When monoclinic (P21/c) ZrO2 with Mg on 6.25% of the cation sites and compensating vacancies on 3.12% of the O sites (clamped to the polar phase's (001) plane at 0% biaxial strain, in its own lowest orientation, one quasi-random Zr30Mg2O62 cell) is calculated with r2SCAN+rVV10, the average in-plane stress (positive = tensile, negative = compressive) is -0.7 GPa.